hexagonal ordered W0.75Mo0.25S0.5Se1.5 in P-6m2, #187, neutral Mo self-interstitial, 36-atom cell by rVV10 (remark: doubtful) -> net spin moment of the cell 0.292 μB, largest spin moment on one atom 0.076 μB
WIrRh, thin film exposing the (010) face, about 9 Å thick (on the ordered crystal's own axes), with Co for the outermost Ir by DFT-PBEsol -> density of states within about 0.2 eV of the Fermi level 1.094 states/eV per atom, spin polarisation near the Fermi level -24.29 %, largest spin moment on one atom 1.262 μB
monoclinic ordered In0.75Ga0.25Sb0.25As0.75 in Pm, #6 by PET-MAD-S 1.6 (machine-learned potential) -> bulk modulus 19 GPa
monoclinic ordered Mg0.25Cd0.5Hg0.25S in Pm, #6, neutral missing Hg atom, 32-atom cell by DFT (r2SCAN) -> calculated widest gap near the Fermi level 1.619 eV, calculated gap between filled and empty levels 0.000 eV
monoclinic RbTlIn2I2Cl2 in P2/m, #10 by DFT (r2SCAN) -> formation energy -1.08 eV/atom
tetragonal MgAl2Se4 in I-42m, #121 by evGW0@r2SCAN -> calculated band gap 3.96 eV
tetragonal MgSc2InN in P4/mmm, #123 by r2SCAN+D3(BJ) -> density of states within about 0.4 eV of the Fermi level 0.195 states/eV per atom
tetragonal La2Pt3GaSi4 in P-4m2, #115, neutral missing Si atom (site 1 of 3), 30-atom cell, from the pure elements by DFT-PBEsol -> formation energy 2.25 eV